Calculated properties

Task: estimate the r²SCAN+rVV10 result for a neutral vacant silver site (Va_Ag) in monoclinic Ag₃BiTe₄ (#12) (μ_Ag at the Ag-rich limit).
Answer: formation energy 0.40 eV

Q: What does r2SCAN give for hexagonal Y₅Tl₃ (#193)?
A: The theoretical density is 7.49 g/cm³, the decomposition energy ΔEd (compound minus competing phases) is 10 meV/atom, the E_coh is 3.82 eV atom⁻¹ and the DOS at EF is 1.08 per eV per atom.

Task: estimate the r²SCAN+rVV10 result for orthorhombic BaYCuSe₃ (#63).
Answer: modulus of elasticity in shear 29 GPa and modulus of elasticity 74 GPa

Task: estimate the RPBE result for a (110)-oriented surface of C11b Zr₂Pd.
Answer: E_ads(C) from RPBE 0.15 eV

Q: What does r2SCAN give for a (210)-oriented surface of cubic Ti₆ZnSb (#200)?
A: The specific surface energy is 1.70 J m⁻².

Task: estimate the r²SCAN+rVV10 result for a (001)-oriented surface of monoclinic Y₄Mg₃Co₂ (#10).
Answer: specific surface energy 1.01 J m⁻²

Q: What does HSE06+D3 give for Er2SiI2 (R-3m)?
A: The cell volume per atom is 29.8 Å^3/atom.

Q: What does r2SCAN give for a (0001)-oriented surface of corundum-type Mg₄Nb₂O₉?
A: The ionization potential is 5.71 eV.

Task: estimate the r2SCAN result for a (210)-oriented surface of tetragonal Hf₂Be₂Ga (#127).
Answer: vacuum work function 4.64 eV

Q: What does r2SCAN give for Ca3UO6 (R-3)?
A: The E_f is -3.42 eV atom⁻¹.
In the lab, Ca3UO6 (phase not stated) shows a formation enthalpy of -3305.4 kJ/mol (298.15 K, solution calorimetry).

Task: estimate the r²SCANh result for triclinic ordered Hg₀.₁₂₅Zn₁.₈₇₅TaN₃ (#1).
Answer: E_f -0.65 eV atom⁻¹

Q: What does r²SCAN+rVV10 give for orthorhombic SiS₂ (#72)?
A: The bulk elastic modulus is 17 GPa.